DFT results

Crystal; Symmetry; Method; Result
hexagonal Pt₂InGa; P6̄m2, hexagonal; r²SCAN; bulk modulus K 141 GPa
tetragonal AgHg₂AlTe₄; I4̄2m, tetragonal; HSE06 with spin-orbit coupling; "ΔEg (smallest vertical gap minus band gap, HSE06 with SOC) 0.00 eV; Eg(HSE06) − Eg(HSE06+SOC) 0.27 eV"
Mg27Te23S4; F-43m; r2SCAN+rVV10; "theoretical density 3.63 g/cc; energy relative to the most stable decomposition products 35 meV/atom; crystal binding energy relative to isolated atoms 3.30 eV/atom"
cubic HfTiF₆; Fm3̄m, cubic; r²SCAN; V/N 17.3 Å3/atom